First-principles data

Al₃PAsSb in #44; PBEsol+D3; directional harmonic mean hole mass ⟨1/m_h*⟩⁻¹ 0.241 m0
VWSi₄ in #123; PBEsol; room-temperature resistivity 15.4 micro-ohm cm
löllingite (FeAs₂), P = 5 GPa; PBEsol; distance from iron to the furthest atom in its first coordination sphere 2.334 Å; volume strain ε_V -2.890 %
hcp Li in #194, +3% uniaxial strain parallel to [0001]; PBEsol; calculated density 0.555 g/cc; vs observed: unstrained Li (hcp, P63/mmc): density = 0.544 g/cm³ (78 K, X-ray diffraction)